Calculations on Al2CuPtTi2(11-20) surface [P-6m2, #187] (4.3 Å film) with HSE (remark: doubtful: it includes the strain energy of another functional's geometry) yield a γ_surf of 1.89 J/m^2.
Calculations on the (11-20) surface of MgCd2Sn2Se5 [R3m] (6.1 Å film) with GGA-PBEsol yield a WF of 4.53 eV.
With r²SCAN, we obtain for a C substitutional on P in BiPTi2 [P6_3/mmc, #194] (1 in 8) a lattice constant a of 3.633 angstrom, a cell parameter along the c axis of 12.94 angstrom, an average distance from the dopant site to its 6 nearest neighbors of 2.187 angstrom and a relative change in volume per atom of -1.676 %.
With r2SCAN+SOC, we obtain for GaN2Ti4 [Cmcm, #63] (remark: doubtful: it includes the strain energy of another functional's geometry) a formation enthalpy of -1.38 eV atom⁻¹.
With RS-DDH, we obtain for a C substitutional on N (5-fold site) in Mg3N2 [P6_3/mmc, #194] (1 in 28) (remark: doubtful) a calculated largest energy gap near the Fermi level of 1.468 eV and a calculated HOMO-LUMO energy gap ΔE_HL of 1.468 eV. Experiment gives undoped Mg3N2 (anti-bixbyite, Ia-3) a band gap of 2.8 eV.
Calculations on a freestanding sheet of Pt3S2Se6Sn [Pm, #6] (1 layer) with r2SCAN+D3(BJ)+SOC yield a calculated band gap E_g of 1.18 eV.
Calculations on the (010) surface of Ba2AuSe [Pmmn] (13.1 Å film) with GGA-PBEsol yield a WF of 2.53 eV.
Calculations on a neutral Ti-on-Si antisite in TiPtSi [P63mc] (36-atom cell, from the pure elements) with mBEEF (remark: doubtful: it includes the strain energy of another functional's geometry) yield a defect formation energy of 1.75 eV.